Simulation summary

## orthorhombic CdLaCsS3 (space group Cmcm)
r²SCAN results
atomic volume: 31.5 Å3/atom

## monoclinic IrFeCaGe2 (space group C2)
PET-OMat-S (machine-learned potential) results
atomic volume: 17.6 Å3/atom

## monoclinic RhPtCa2Si2 (space group P21/m), under biaxial strain of -1.5% in the (001) plane
r²SCAN results
atomic volume: 19.4 Å3/atom

## UPdAs2 (space group P4/nmm)
PET-OMat-S (machine-learned potential) results
atomic volume: 19.0 Å3/atom